Calculated properties

r2SCAN + Boltzmann transport run on LuAlSi (Cmcm) (remark: this method missed its lab check) finished: phonon-limited resistivity at 373 K (along a) = 13.6 μΩ cm, phonon-limited resistivity at 373 K (along b) = 33.6 μΩ cm, phonon-limited resistivity at 373 K (along c) = 17.5 μΩ cm, phonon-limited resistivity at 373 K (averaged over directions) = 18.7 μΩ cm
RPBE + Boltzmann transport run on MoPt2-type WPt₂ (remark: the same calculation in r2SCAN missed its lab check) finished: phonon-limited resistivity at 373 K (along a) = 12.5 μΩ cm, phonon-limited resistivity at 373 K (along b) = 26.5 μΩ cm, phonon-limited resistivity at 373 K (along c) = 49.2 μΩ cm, phonon-limited resistivity at 373 K (averaged over directions) = 21.7 μΩ cm